Compound	Space group	System	Theory	Remark	Result
Ga2Al2SiO8	Cm	+1.5% biaxial strain in the (001) plane, other dimensions held	r2SCAN	-	conduction-band effective mass 0.37 m₀
Co$_2$NiRuSi$_8$	P2/m	-	PBEsol	-	enthalpy of formation -0.50 eV/atom
CuPtSn$_2$	P-3m1	under biaxial strain of +1.6% in the (0001) plane, other dimensions fixed	PBEsol	-	average DOS within approximately ±0.2 eV of the Fermi level 0.400 states/eV per atom; mean Fermi velocity ⟨v$_F$⟩ 8.633 10⁵ m/s; mean in-plane stress σ$_∥$ (positive = tensile) 3.584 GPa
Co$_2$NiO$_4$Pd	P2/m	under biaxial strain of -1.5% in the (100) plane	optB88-vdW	doubtful	average DOS within approximately ±0.2 eV of the Fermi level 0.224 states/eV per atom
V2OsO6	P42/mnm	-	r2SCAN	-	maximum spin magnetic moment on a single atom 1.660 μB
Hf2Pb3C3Sn2	R3m	on the lattice of Ge2Pb3C3Sn2	LDA	-	average distance from each atom to its closest neighbor 2.356 Å; mean first-shell distance at the Hf site 2.923 Å
ordered Mg$_{0.5}$Hg$_{1.5}$GeSe$_4$	C2	-	PET-OMAD-S+D3(BJ) (machine-learned potential)	-	mean atomic volume 24.4 A^3/atom
CsNaO$_3$V	Cmcm	-	r2SCAN	-	net magnetic moment μ 0.17 μ_B/atom